CoGeS (P2₁/c) was studied in r2SCAN meta-GGA, where its magnitude of the Ge quadrupole coupling constant equals 59.3 MHz, its highest Ge NQR frequency equals 9.52 MHz, its zz component of the S electric-field-gradient tensor in its principal axis system equals 4.83 ×10²¹ V/m², its (Vxx − Vyy)/Vzz at the S site equals 0.47, its magnitude of the S quadrupole coupling constant equals 8.11 MHz and its highest S NQR frequency equals 4.20 MHz. Within r2SCAN meta-GGA, Fe₆GaGe (P4/mmm) is found to have a magnitude of the Ge quadrupole coupling constant of 5.25 MHz and a highest Ge NQR frequency of 0.875 MHz.